According to SevenNet-l3i5 (machine-learned potential), ScAl3O6 (R3) has a bulk modulus K of 209 GPa.

According to PBE0, Al2 Ga1 N4 Sc1 (P-42m) (shear strain of +0.75% between the [001] and [100] directions) has a theoretical E$_g$^dir of 5.461 eV.

At the PET-OMat-S (machine-learned potential) level, Al2 As2 In3 Sb3 (Imm2) (-2% uniaxial deformation along [001]) shows a volume per atom of 30.9 Å^3/atom.

At the LDA (VWN) level, O2 Sn1 Zn1 (P4mm) (remark: doubtful) shows a directional harmonic mean hole mass ⟨1/m$_h$*⟩⁻¹ of 1.047 m₀.